Calculated properties

| formula | system | method | remark | result |
|---|---|---|---|---|
| Sn(OH)–OSnOH + H2O (aqueous Sn–O cleavage, SnO cluster model) | model with 3 extra explicit waters, bond hydrolysis in pure water | ωB97M-V/SMD//B3LYP-D4 | this method missed its lab check; includes the metal's uptake of water; the metal may hold too few waters; forms with a further bridge, which can be much lower, were left out | electronic energy ΔE of the prereaction complex referenced to the free reactants -133.9 kJ mol⁻¹; electronic energy ΔE of the product complex referenced to the free reactants -106.5 kJ mol⁻¹ |
| Si–O bond cleavage in the low-k organosilicate cluster model Si(CH3)2(OH)–OSiH3 by HF with HCl in aqueous solution | 3 more waters included explicitly, 1 mol dm⁻³ etchant with its components already associated, proceeds associatively | ωB97M-V/SMD//B3LYP-D4 | this method missed its lab check | electronic energy ΔE of the prereaction complex referenced to the free reactants -47.4 kJ mol⁻¹; electronic energy of the first saddle point (Si–F bond making with H transfer) relative to the separated-reactant asymptote -1.7 kJ mol⁻¹; electronic energy of the first intermediate (adduct) relative to the separated reactants -16.9 kJ mol⁻¹; TS2 electronic energy (H transfer, vs. free reactants) -10.2 kJ mol⁻¹; INT2 (adduct) electronic energy relative to infinitely separated reactants -15.6 kJ mol⁻¹; ΔEel(TS3, Si–O cleavage + H transfer) vs. separated reactants -12.1 kJ mol⁻¹ |
| TaO(OH)2–OTaO(OH)2 + H3O⁺(aq) (Ta–O acid hydrolysis, Ta2O5 cluster model) | hydrolytic pathway, 1 M etchant, 4 added explicit waters | ωB97M-V/SMD//B3LYP-D4 | this method missed its lab check; includes the metal's uptake of water; the metal may hold too few waters; forms with a further bridge, which can be much lower, were left out | electronic energy ΔE of the prereaction complex referenced to the free reactants -184.0 kJ mol⁻¹; electronic barrier to Ta–O bond scission measured from the separated reactants -118.8 kJ mol⁻¹; electronic energy ΔE of the product complex referenced to the free reactants -144.9 kJ mol⁻¹ |